First-principles data

PBEsol run on Ba-doped polar orthorhombic Hf0.5Zr0.5O2 (Pca2₁) with Ba on 3.12% of cation sites and charge-compensating vacancies on 1.56% of O sites, biaxially strained (0%) (111) film, single Zr16Hf15BaO63 SQS, coherent polarization reversal through the tetragonal structure (remark: not checked against measurements) finished: switching barrier Eb = 64.7 meV per formula unit, end-point energy difference of the switching path (final minus initial) at fixed dopant arrangement = 47.1 meV per formula unit, spontaneous polarization Ps (half the switched charge along c) = 48.8 μC/cm²
PBEsol run on (Sr, Ti)-codoped w-AlN with Sr on 12.5% and Ti on 12.5% of cation sites, zero stress, single Al36Sr6Ti6N48 SQS, homogeneous polarization switching via the nonpolar h-BN-like phase (remark: not checked against measurements) finished: switching barrier Eb = 174.3 meV per formula unit, end-point energy difference of the switching path (final minus initial) at fixed dopant arrangement = -5.0 meV per formula unit, spontaneous polarization Ps (half the switched charge along c) = 122.0 μC/cm²
LDA run on wurtzite ZnO doped with 8.33% Cd on the cation sites, (0001) layer, 0% biaxial strain, one quasi-random Zn44Cd4O48 structure, lowest polarization-inversion path found with no constraint on the path, 48 formula units (remark: not checked against measurements) finished: switching barrier Eb = 64.7 meV per formula unit
HSE06 on r2SCAN+rVV10 geometries run on wurtzite Al0.67Sc0.33N with Hf on 2.08% of the cation sites and C on 2.08% of the anion sites, zero stress, single Al31Sc16HfCN47 SQS, homogeneous polarization switching via the nonpolar h-BN-like phase (remark: not checked against measurements) finished: switching barrier Eb = 78.2 meV per formula unit
r²SCAN run on Zn-doped polar orthorhombic Hf0.5Zr0.5O2 (Pca2₁) with Zn on 3.12% of cation sites and charge-compensating vacancies on 1.56% of O sites, biaxially strained (0%) (001) film, single Zr16Hf15ZnO63 SQS, coherent polarization reversal through the tetragonal structure (remark: not checked against measurements) finished: switching barrier Eb = 46.6 meV per formula unit, end-point energy difference of the switching path (final minus initial) at fixed dopant arrangement = 10.3 meV per formula unit, spontaneous polarization Ps (half the switched charge along c) = 47.7 μC/cm²
LDA run on (Zn, Hf)-codoped w-AlN with Zn on 8.33% and Hf on 8.33% of cation sites, (0001) layer, 0% biaxial strain, one quasi-random Al40Zn4Hf4N48 structure, lowest polarization-inversion path found with no constraint on the path, 48 formula units (remark: not checked against measurements) finished: switching barrier Eb = 83.9 meV per formula unit
r2SCAN+rVV10 run on Ca-doped polar orthorhombic Hf0.5Zr0.5O2 (Pca2₁) with Ca on 6.25% of cation sites and charge-compensating vacancies on 3.12% of O sites, (111) thin film, in-plane biaxial strain -2%, one Hf15Zr15Ca2O62 quasirandom supercell, homogeneous ferroelectric switching along the polar/spacer layer-exchange path (remark: not checked against measurements) finished: switching barrier Eb = 61.7 meV per formula unit, end-point energy difference of the switching path (final minus initial) at fixed dopant arrangement = 52.9 meV per formula unit, spontaneous polarization Ps (half the switched charge along c) = 49.3 μC/cm², spontaneous polarization along the film normal = 29.3 μC/cm²
LDA run on HfO2:(Ba,Mo) in the polar Pca2₁ phase, on 3.12% and 3.12% of cation sites respectively, σ = 0, Hf30BaMoO64 SQS (one configuration), lowest path found for P reversal of 32 f.u., no constraint on the path (remark: not checked against measurements) finished: switching barrier Eb = 37.2 meV per formula unit
PBEsol run on Nd-doped polar orthorhombic HfO2 (Pca2₁) with Nd on 6.25% of cation sites and charge-compensating vacancies on 1.56% of O sites, (111) thin film, in-plane biaxial strain -2%, one Hf30Nd2O63 quasirandom supercell, homogeneous ferroelectric switching along the polar/spacer layer-exchange path (remark: not checked against measurements) finished: switching barrier Eb = 59.0 meV per formula unit, end-point energy difference of the switching path (final minus initial) at fixed dopant arrangement = 25.1 meV per formula unit, spontaneous polarization Ps (half the switched charge along c) = 51.8 μC/cm²
LDA run on Sc-doped polar orthorhombic Hf0.5Zr0.5O2 (Pca2₁) with Sc on 12.5% of cation sites and charge-compensating vacancies on 3.12% of O sites, (001) layer, -2% biaxial strain, one quasi-random Hf14Zr14Sc4O62 structure, lowest polarization-inversion path found with no constraint on the path, 32 formula units (remark: not checked against measurements; the polar phase is strongly distorted) finished: switching barrier Eb = 16.1 meV per formula unit
r2SCAN+rVV10 run on (Mg, Zr)-codoped w-AlN with Mg on 8.33% and Zr on 8.33% of cation sites, biaxially strained (-1%) (0001) film, single Al40Mg4Zr4N48 SQS, coherent polarization reversal through the layered hexagonal phase (remark: not checked against measurements) finished: switching barrier Eb = 396.0 meV per formula unit, end-point energy difference of the switching path (final minus initial) at fixed dopant arrangement = 4.6 meV per formula unit, spontaneous polarization Ps (half the switched charge along c) = 129.2 μC/cm²
HSE06 on r2SCAN+rVV10 geometries run on (Mg, Ti)-codoped w-GaN with Mg on 8.33% and Ti on 8.33% of cation sites, biaxially strained (+2%) (0001) film, single Ga40Mg4Ti4N48 SQS, coherent polarization reversal through the layered hexagonal phase (remark: not checked against measurements) finished: switching barrier Eb = 365.1 meV per formula unit
LDA run on wurtzite AlN with Ca on 16.7% of the cation sites and Zr on 16.7% of the cation sites, (0001) film at +2% biaxial strain, one quasi-random Al32Ca8Zr8N48 cell, lowest unconstrained path found for polarization reversal in 48 formula units (remark: not checked against measurements) finished: switching barrier Eb = 34.7 meV per formula unit
PBEsol run on (Zn, Ge)-codoped w-AlN with Zn on 12.5% and Ge on 12.5% of cation sites, σ = 0, Al36Zn6Ge6N48 SQS (one configuration), lowest path found for P reversal of 48 f.u., no constraint on the path (remark: not checked against measurements) finished: switching barrier Eb = 86.4 meV per formula unit
LDA run on (Mg, Hf)-codoped w-AlN with Mg on 8.33% and Hf on 8.33% of cation sites, (0001) layer, +3% biaxial strain, one quasi-random Al40Mg4Hf4N48 structure, lowest polarization-inversion path found with no constraint on the path, 48 formula units (remark: not checked against measurements) finished: switching barrier Eb = 63.0 meV per formula unit
LDA run on polar orthorhombic HfO2 (space group Pca2_1) with 3.12% of the cations replaced by Y and 1.56% of the anions replaced by H, stress-free, single Hf31YO63H special quasirandom structure, collective polarization reversal through the Pbcm intermediate with oxygen crossing the cation planes (remark: not checked against measurements) finished: switching barrier Eb = 162.7 meV per formula unit, end-point energy difference of the switching path (final minus initial) at fixed dopant arrangement = -0.1 meV per formula unit, spontaneous polarization Ps (half the switched charge along c) = 66.9 μC/cm²
LDA run on wurtzite ZnO doped with 25% Cd on the cation sites, (0001) layer, 0% biaxial strain, one quasi-random Zn36Cd12O48 structure, lowest polarization-inversion path found with no constraint on the path, 48 formula units (remark: not checked against measurements) finished: switching barrier Eb = 59.6 meV per formula unit
HSE06 on r2SCAN+rVV10 geometries run on polar orthorhombic (Pca21) Hf0.5Zr0.5O2 with Er on 6.25% of the cation sites and compensating vacancies on 1.56% of the O sites, (001) film at 0% biaxial strain, one quasi-random Hf15Zr15Er2O63 cell, lowest unconstrained path found for polarization reversal in 32 formula units (remark: not checked against measurements; the path passes a structure below both polar states) finished: switching barrier Eb = 34.9 meV per formula unit
r²SCAN run on ZrO2:(Ba,Nb) in the polar Pca2₁ phase, on 3.12% and 6.25% of cation sites respectively, σ = 0, Zr29Nb2BaO64 SQS (one configuration), lowest path found for P reversal of 32 f.u., no constraint on the path (remark: not checked against measurements) finished: switching barrier Eb = 24.6 meV per formula unit
PBEsol run on Al-doped wurtzite Zn0.67Mg0.33O with Al on 4.17% of cation sites and charge-compensating vacancies on 2.08% of cation sites, zero stress, single Zn29Mg16Al2O48 SQS, homogeneous polarization switching via the nonpolar h-BN-like phase (remark: not checked against measurements) finished: switching barrier Eb = 45.9 meV per formula unit, end-point energy difference of the switching path (final minus initial) at fixed dopant arrangement = -1.9 meV per formula unit
HSE06 on r2SCAN+rVV10 geometries run on ZrO2:(La,V) in the polar Pca2₁ phase, on 9.38% and 9.38% of cation sites respectively, σ = 0, Zr26La3V3O64 SQS (one configuration), lowest path found for P reversal of 32 f.u., no constraint on the path (remark: not checked against measurements; the polar phase is strongly distorted) finished: switching barrier Eb = 27.4 meV per formula unit
r²SCAN run on (Be, Hf)-codoped w-GaN with Be on 8.33% and Hf on 8.33% of cation sites, zero stress, single Ga40Be4Hf4N48 SQS, homogeneous polarization switching via the nonpolar h-BN-like phase (remark: not checked against measurements) finished: switching barrier Eb = 370.4 meV per formula unit, end-point energy difference of the switching path (final minus initial) at fixed dopant arrangement = -5.1 meV per formula unit, spontaneous polarization Ps (half the switched charge along c) = 129.6 μC/cm²
r²SCAN run on Gd-doped polar orthorhombic HfO2 (Pca2₁) with Gd on 6.25% of cation sites and charge-compensating vacancies on 1.56% of O sites, (001) thin film, in-plane biaxial strain 0%, one Hf30Gd2O63 quasirandom supercell, homogeneous ferroelectric switching along the polar/spacer layer-exchange path (remark: not checked against measurements) finished: switching barrier Eb = 43.8 meV per formula unit, end-point energy difference of the switching path (final minus initial) at fixed dopant arrangement = 18.6 meV per formula unit, spontaneous polarization Ps (half the switched charge along c) = 46.8 μC/cm²
r²SCAN run on polar orthorhombic (Pca21) ZrO2 with Ce on 6.25% of the cation sites, (001) thin film, in-plane biaxial strain +3%, one Zr30Ce2O64 quasirandom supercell, homogeneous ferroelectric switching along the Pbcm path in which O²⁻ penetrates the cation planes (remark: not checked against measurements) finished: switching barrier Eb = 169.0 meV per formula unit, end-point energy difference of the switching path (final minus initial) at fixed dopant arrangement = -0.1 meV per formula unit, spontaneous polarization Ps (half the switched charge along c) = 77.9 μC/cm²
r2SCAN+rVV10 run on HfO2 in the polar orthorhombic Pca2_1 structure with Se substituted on 1.56% of the anion sites, Hf32O63Se cell, zero applied stress, homogeneous P reversal with polar → spacer and spacer → polar layer transformation (remark: not checked against measurements) finished: switching barrier Eb = 76.7 meV per formula unit, end-point energy difference of the switching path (final minus initial) at fixed dopant arrangement = 28.3 meV per formula unit, spontaneous polarization Ps (half the switched charge along c) = 52.4 μC/cm²
HSE06 on r2SCAN+rVV10 geometries run on wurtzite AlN with Li on 2.08% of the cation sites and Ti on 4.17% of the cation sites, stress-free, one quasi-random Al45Ti2LiN48 cell, lowest unconstrained path found for polarization reversal in 48 formula units (remark: not checked against measurements) finished: switching barrier Eb = 80.3 meV per formula unit
r²SCAN run on La-doped polar orthorhombic HfO2 (Pca2₁) with La on 12.5% of cation sites and charge-compensating vacancies on 3.12% of O sites, (001) thin film, in-plane biaxial strain +2%, one Hf28La4O62 quasirandom supercell, homogeneous ferroelectric switching along the Pbcm path in which O²⁻ penetrates the cation planes (remark: not checked against measurements; the polar phase is strongly distorted; includes an atom's hop to another site) finished: switching barrier Eb = 184.7 meV per formula unit, end-point energy difference of the switching path (final minus initial) at fixed dopant arrangement = 45.0 meV per formula unit, spontaneous polarization Ps (half the switched charge along c) = 79.4 μC/cm²
HSE06 on r2SCAN+rVV10 geometries run on Sc-doped polar orthorhombic HfO2 (Pca2₁) with Sc on 6.25% of cation sites and charge-compensating vacancies on 1.56% of O sites, biaxially strained (+3%) (111) film, single Hf30Sc2O63 SQS, coherent polarization reversal through the tetragonal structure (remark: not checked against measurements; the tetragonal structure is distorted) finished: switching barrier Eb = 34.8 meV per formula unit
r²SCAN run on ZrO2:(Si,Sn) in the polar Pca2₁ phase, on 3.12% and 3.12% of cation sites respectively, stress-free cell, one SQS of composition Zr30SiSnO64, uniform +P to -P reversal, polar ↔ spacer layers (remark: not checked against measurements) finished: switching barrier Eb = 7.8 meV per formula unit, end-point energy difference of the switching path (final minus initial) at fixed dopant arrangement = -5.3 meV per formula unit, spontaneous polarization Ps (half the switched charge along c) = 37.5 μC/cm²
r²SCAN run on HfO2:(Sc,V) in the polar Pca2₁ phase, on 9.38% and 9.38% of cation sites respectively, σ = 0, Hf26Sc3V3O64 SQS (one configuration), lowest path found for P reversal of 32 f.u., no constraint on the path (remark: not checked against measurements) finished: switching barrier Eb = 23.5 meV per formula unit
HSE06 on r2SCAN+rVV10 geometries run on Be-doped polar orthorhombic HfO2 (Pca2₁) with Be on 3.12% of cation sites and charge-compensating vacancies on 1.56% of O sites, (001) layer, -2% biaxial strain, one quasi-random Hf31BeO63 structure, lowest polarization-inversion path found with no constraint on the path, 32 formula units (remark: not checked against measurements; the path passes a structure below both polar states) finished: switching barrier Eb = 43.8 meV per formula unit
r2SCAN+rVV10 run on Al-doped polar orthorhombic Hf0.25Zr0.75O2 (Pca2₁) with Al on 6.25% of cation sites and charge-compensating vacancies on 1.56% of O sites, stress-free cell, one SQS of composition Zr23Hf7Al2O63, uniform +P to -P reversal, polar ↔ spacer layers (remark: not checked against measurements) finished: switching barrier Eb = 32.7 meV per formula unit, end-point energy difference of the switching path (final minus initial) at fixed dopant arrangement = 25.2 meV per formula unit, spontaneous polarization Ps (half the switched charge along c) = 40.0 μC/cm²